Simulation summary

r²SCAN on r²SCAN+rVV10 geometries run on amorphous InGaZnO₄ with 6.9 OH groups/nm², O atom (in a molecule with no bond to the surface; bonded to H and O; donating an H bond to O; one of 2 alike) of intact adsorbed H2O2, coverage 0.86 per nm² (remark: one small patch, and a learned potential made the glass; the surface is metastable, as it has a lower form) finished: ground-state Bader charge of O = -0.73 e, spread of initial-state O 1s binding-energy shifts over like sites (maximum minus minimum) = 0.28 eV
binary-encounter-Bethe (BEB) theory on G0W0 levels//ωB97X-D3(BJ) run on gaseous RuH2(PF3)4, name: dihydridotetrakis(trifluorophosphine)ruthenium (remark: not checked against measurements) finished: total electron-impact ionization cross section Q_ion(12 eV) = 0.471 Å², total electron-impact ionization cross section Q_ion(15 eV) = 1.90 Å², total electron-impact ionization cross section Q_ion(20 eV) = 5.74 Å², total electron-impact ionization cross section Q_ion(30 eV) = 14.7 Å², total electron-impact ionization cross section Q_ion(50 eV) = 24.1 Å², total electron-impact ionization cross section Q_ion(70 eV) = 27.8 Å²
r2SCAN run on interstitial H at the Σ5 (310)[001] symmetric tilt grain boundary in fcc Cu, one H atom per 0.20 nm² of boundary, pulled along its normal at 0 K with the lateral lattice held, 40-site bicrystal 3.6 Å across at its narrowest with boundaries 12 Å apart, strain counted from the clean bicrystal's length, tension positive finished: normal traction at 0% strain = -1.4 GPa, normal traction at 3% strain = 4.1 GPa, normal traction at 6% strain = 7.8 GPa, normal traction at 9% strain = 11.5 GPa, normal traction at 12% strain = 14.4 GPa, normal traction at 13.5% strain = 15.3 GPa
r2SCAN run on amorphous In-Ga-Zn oxide (In:Ga:Zn = 1:1:2), O atom (bonded to 1 Ga and 2 Zn; 2.92 Å from the defect) at an O vacancy (charge +2; the missing O was bonded to 1 Ga and 2 Zn; nearest metals Zn at 2.4 Å, Zn at 2.5 Å, Ga at 3.0 Å, Zn at 3.1 Å and Ga at 3.3 Å) (remark: not checked against measurements; a learned potential made the glass; without the cell's charged background, about 0.2 eV higher per unit of positive charge; with the core hole its sign may differ) finished: initial-state O 1s binding energy relative to the average for oxygen in the defect-free film = -0.03 eV, initial-state contribution to the O 1s binding energy shift, referenced to the same atom with no defect present = 0.27 eV
ωB97M-V/SMD//B3LYP-D4 run on Si-O bond breaking in Si(CH₂Cl)(CH₃)₂-OSiH₃ by water attack aided by H₃PO₄ in water, as a cluster model of a silylated oxide or low-k film, 3 further explicit waters, etchant at 1 mol/L, direct path with no adduct (remark: this method missed its lab check) finished: electronic energy of the reactant complex relative to the isolated reactants = -37.5 kJ/mol, electronic energy of the transition state relative to the separated reactants (Si-O forms, Si-O breaks and 4 H transfers) = 49.4 kJ/mol, ΔE_elec of the product complex vs. separated reactants = -22.3 kJ/mol
B3LYP-D4/C-PCM run on first intermediate in the aqueous cleavage of the Si-O bond of Si(CH3)(OH)2-OSiH3 (a cluster model of a low-k organosilicate) by HF, 2 further explicit waters, etchant at 1 mol/L, associative path; at this point: adduct finished: Si–O(leaving group) distance = 1.778 angstrom, new Si–F bond length = 1.766 angstrom, entering group–reaction centre–leaving group bond angle = 172 °
r²SCAN+rVV10 run on 4H-SiC (112̄0), clean, surface C atom (bonded to 3 Si, and to C of the adsorbate; level with the adsorbate-free surface's top heavy atom) beside reacted acetylacetone (enol) (split into C5H7O2 (on C and Si) and H (on C)), coverage 0.93 per nm² (remark: other products may be lower) finished: C-Si bond length (min) = 1.81 angstrom, length of the longest carbon–silicon bond = 1.90 angstrom, length of the C–C bond to the adsorbate = 1.53 angstrom
HSE06 on r²SCAN geometries run on amorphous In-Ga-Zn oxide (In:Ga:Zn = 2:1:2), O atom (bonded to 1 In, 1 Ga and 1 Zn; 3.67 Å from the defect) at interstitial H (charge +1; as a hydroxyl; nearest metals In at 2.6 Å, Zn at 2.7 Å, In at 2.7 Å, Ga at 2.7 Å and In at 3.0 Å) (remark: such values missed their lab check; a learned potential made the glass) finished: electric quadrupole coupling constant C_Q of the O-17 nucleus = 5.76 MHz
HSE06 ΔSCF on r²SCAN geometries run on hexagonal La₂O₃ [P3̄m1, #164], N–Al defect pair (NO–AlLa), charge -1, on the O site with 4 La at 2.37 to 2.45 Å, atom: Al with 3 O at 1.82 to 1.85 Å, 1 N at 1.86 Å and 1 La at 3.20 Å, part of the defect (remark: such values missed their lab check, which had only other elements) finished: Al 2p BE shift referenced to the aluminum-on-lanthanum defect with charge 0 = -0.57 eV
r²SCAN on r²SCAN+rVV10 geometries run on Ge(100)-(2×1) with every dimer capped by one OH and one H, the OH groups aligned on one side of the row, C atom (in C4H12NSi; bonded to 3 H and C; one of 2 alike) of the adsorbed product of the step O-H* + SiH2(NEt2)2 → O-SiH2(NEt2)* + HNEt2, coverage 0.78 per nm² (remark: the product may have lower forms) finished: ground-state Bader charge of C = 0.00 e, Bader atomic charge q(C) in the core-hole final state, hole charge counted = -1.09 e, ΔN_Bader of the adsorbate (core-hole state minus ground state, overestimates charge transfer) = 0.07, spread of initial-state C 1s binding-energy shifts over like sites (maximum minus minimum) = 0.13 eV
r²SCAN+rVV10 on rev-vdW-DF2 geometries run on bare rutile SnO2(110), ordered monolayer of the phosphonic acid C11H25O3P (R-PO(OH)2 → RPO3H* + H*, R = undecyl, H* on a surface anion), 4.66 molecules per nm², 2 per cell (remark: this kind of calculation missed its lab check; sensitive to the slab's thickness; such changes were mostly too negative; not every molecule is bonded to the surface; a proton has passed between the heads, so the equation gives their average form) finished: WF shift vs. uncoated substrate (flat-band vacuum-level step) = -1.49 eV
HSE06 on r²SCAN+rVV10 geometries run on charge-compensated Al-doped Hf₀.₇₅Zr₀.₂₅O₂, space group Pbcn (No. 60), 6.25% cation-site doping, 1.56% of O sites vacant, stress-free, one quasi-random Hf23Zr7Al2O63 cell (remark: not checked against measurements) finished: computed bandgap energy (counting any defect levels) = 5.5 eV